Computed values

[PET-MAD-S 1.6 (machine-learned potential)] ordered Zr0.5Ti0.5Si in Pmn21: shear modulus (Hill average) = 90.69 GPa, Young's modulus (Hill average) = 221.3 GPa
[LDA] RuNiAl6 in P-6m2: bulk modulus = 140 GPa
[PET-OMat-S (machine-learned potential)] PtSeTe in P3m1, (11-20)-oriented surface, film 9.8 angstroms in thickness: surface energy = 0.77 J/m2
[SevenNet-0 (machine-learned potential)] ordered SrZr0.5Ti0.5O3 in I4/m, (100)-oriented surface, film 5.7 angstroms in thickness: surface energy = 0.76 J/m2
[revPBE] fluorite-type PtGa2 in Fm-3m, neutral Pt interstitial, 24-atom cell: density of states within about 0.4 eV of the Fermi level = 0.386 states/eV per atom
[LDA] Ni2Ge in P63/mmc, (10-10)-oriented surface, film 6.9 angstroms in thickness: density of states within about 0.2 eV of the Fermi level = 0.712 states/eV per atom
[r²SCAN] ordered ZnS0.5Te0.5 in R3m, neutral zinc-on-tellurium antisite, 28-atom supercell, referenced to the pure elements: formation energy = 3.02 eV
[PBEsol] TiNbCN in C2/m: formation energy = -1.21 eV/atom